First-principles data

orthorhombic CuCsO (Cmce, no. 64) by r²SCAN+U -> incompressibility 27 GPa
tetragonal B4AsP3 (I-42m, no. 121) by DFT-HSE06 -> magnetization M 0.0 μB/atom
ε-VO5P (Cc, no. 9) by DFT-r2SCAN -> ΔEf -2.4 eV atom⁻¹; vs experiment: VO5P (phase not stated): formation enthalpy -1658.5 kJ/mol (298 K)
rhombohedral SnCs2SbF (R3m, no. 160) by HSE06 with spin-orbit coupling -> uniaxial spin fraction at the CB edge (HSE06) 50 %, CBM spin splitting (HSE06) 0.000 meV, bandgap calculated using HSE06 with SOC 1.20 eV, fraction of the valence-band-edge spin texture along a single axis (HSE06) 50 %, VBM spin splitting (HSE06) 33 meV, VBM k-linear spin-splitting strength (HSE06+SOC) 0.65 eV Å
CuAu-ordered GaAlN2 (P-4m2), temperature: 300, mass of: Ga, mass: 27.0 by Boltzmann equation in r²SCAN, with Ga's mass set to 27 -> relative coherence contribution to the lattice thermal conductivity at 300 K (BTE, r2SCAN, one element's mass changed) 0.00 %, Γ_4ph/Γ_total of heat-carrying phonons at 300 K (r2SCAN, BTE, mass of one element changed) 2.0 %, phonon mean free path at 50% cumulative lattice thermal conductivity at 300 K (BTE, r2SCAN, one element's mass changed) 182.2 nm, r2SCAN phonon thermal conductivity in the a direction at 300 K from Boltzmann transport theory with one element's mass artificially altered 239.77 W/mK, b-axis lattice thermal conductivity at 300 K (BTE, r2SCAN) with the atomic mass of one element changed 239.77 W/mK, c-axis lattice thermal conductivity at 300 K from the Boltzmann transport equation in r2SCAN with the atomic mass of one element altered 230.02 W/mK
(0 0 1) tetragonal ZnHf2Si2As2 surface (P-4m2, no. 115) by DFT-PBEsol -> surface energy 1.1 J m-2
tetragonal Tc2MoNb2 (P4mm, no. 99) by DFT-r2SCAN -> magnetization M 0.0 μB/atom
(1 5 1) orthorhombic Cu4BaTe2 surface (Cmmm, no. 65) by DFT-PBEsol -> surface energy 0.5 J m-2